[GFN1-xTB (tight binding)] Mo3NbS8 (Pmm2): density of states within about 0.4 eV of the Fermi level = 0.309 states/eV per atom
[PBEsol] anatase-type ZrO2 (I4_1/amd), [001] axis strained uniaxially by -2.25%: mean transverse strain = 0.725 %
[PBEsol] Y2Sc2InN5 (P1), P1 ordering, 63% unlike pairs: density = 5.894 g/cm³, mean distance to the nearest neighbour = 2.274 Å, lattice constant a = 5.706 Å, lattice constant b = 6.637 Å, lattice constant c = 7.384 Å
[r2SCAN+rVV10] AgBiOCl2 (Cmcm) (remark: doubtful: it includes the strain energy of another functional's geometry): formation energy = -0.98 eV/atom